DFT results

Formula	Symmetry	Case	Theory	Remark	Result
Mg3Se2Te	#164	neutral Cu interstitial, relative to the pure elements, supercell of 54 atoms	PET-OMAD-S+D3(BJ) (machine-learned potential)	-	E_form 0.66 eV
Be2GaTi3	#164	-	r2SCAN	-	density of states within about 0.2 eV of the Fermi energy 0.685 states/eV per atom
ScInAl2S6	#146	Ge-on-Al substitution (site 1 of 2), 1 of 8 replaced	r2SCAN	-	net spin magnetization integrated over the cell 0.999 Bohr magnetons; highest spin magnetic moment among all atomic sites 0.195 Bohr magnetons
VSn2	Fddd	(010) surface, 9.5 Å film	PBEsol	-	surface energy 1.08 J/m²
BiSbSTe2	R3m	sheet, 3 layers	r²SCAN+D3(BJ)	doubtful	IP 4.77 eV
W4SSe7	#156	In-on-W substitution (site 1 of 4), 1 of 12 replaced	HSE06	doubtful	net spin magnetization integrated over the cell 0.007 Bohr magnetons; highest spin magnetic moment among all atomic sites 0.020 Bohr magnetons
AlInGa6P2As6	#8	-	LDA	-	average distance d_avg from In to the 4 nearest atoms 2.531 Å; average distance d_avg from Al to the 4 nearest atoms 2.421 Å
SnSiO4	#113	In-on-Sn substitution, 1 of 4 replaced	PBE	doubtful: it includes the strain energy of another functional's geometry	substitution energy 1.17 eV